DFT results

Within r2SCAN+rVV10 on rev-vdW-DF2 geometries, an ordered monolayer of the phosphonic acid C7H9O3P (R-PO(OH)2 → RPO3H* + ½ H2, R = benzyl) on bare Ir(111) (5.24 molecules per nm², 2 per cell) (remark: not checked against measurements) is found to have a work function of the unfunctionalized surface of 5.63 eV. An ordered monolayer of the sulfonic acid C6H6O3S (R-SO3H → RSO3* + ½ H2, R = phenyl) on pristine Rh(111) (4.02 molecules/nm², 2 per cell) was studied in optB88-vdW on rev-vdW-DF2 geometries (remark: not checked against measurements; noisy by about 0.05 eV), where its work function of the unfunctionalized surface equals 5.45 eV. An ordered monolayer of the carboxylic acid C13H26O2 (R-COOH → RCOO* + ½ H2, R = dodecyl) on bare CoSi2(111), ending in a Si-Co-Si trilayer (5.47 molecules/nm², 2 per cell) was studied in rev-vdW-DF2 (remark: not checked against measurements), where its work function of the unfunctionalized surface equals 5.31 eV. An ordered monolayer of the thiol C11H25NS (R-SH → RS* + ½ H2, R = 11-aminoundecyl) on pristine Ag(111) (4.63 molecules/nm², 1 per cell) was studied in rev-vdW-DF2 (remark: not checked against measurements), where its work function of the unfunctionalized surface equals 4.77 eV. An ordered monolayer of the phosphonic acid C10H6F17O3P (R-PO(OH)2 → RPO3H* + ½ H2, R = 1H,1H,2H,2H-perfluorodecyl) on pristine Cu(110) (3.72 molecules/nm², 2 per cell) was studied in r2SCAN+rVV10 on rev-vdW-DF2 geometries (remark: not checked against measurements), where its work function of the unfunctionalized surface equals 4.55 eV. An ordered monolayer of the sulfonic acid C6H6O3S (R-SO3H → RSO3* + ½ H2, R = phenyl) on bare Co(0001) (3.17 molecules per nm², 1 per cell) was studied in optB88-vdW on rev-vdW-DF2 geometries (remark: not checked against measurements; noisy by about 0.05 eV), where its work function of the unfunctionalized surface equals 5.23 eV. Within r2SCAN+rVV10 on rev-vdW-DF2 geometries, an ordered monolayer of the phosphonic acid C11H26NO3P (R-PO(OH)2 → RPO3H* + ½ H2, R = 11-aminoundecyl) on pristine Al(111) (3.63 molecules/nm², 1 per cell) (remark: not checked against measurements) is found to have a work function of the unfunctionalized surface of 4.17 eV. Within r2SCAN+rVV10 on rev-vdW-DF2 geometries, an ordered monolayer of the thiol C6H6S (R-SH → RS* + ½ H2, R = phenyl) on pristine Ti(0001) (3.85 molecules/nm², 2 per cell) (remark: not checked against measurements; r2SCAN+rVV10's magnetism here may be an artefact) is found to have a work function of the unfunctionalized surface of 4.63 eV.